With HSEsol, we obtain for Mg2Zr2Au2AgZn [P-4m2] an average volume per atom of 18.0 Å³ per atom.

Calculations on YSc5Al4 [P4/mmm] with LDA yield a theoretical bandgap of 0.00 eV.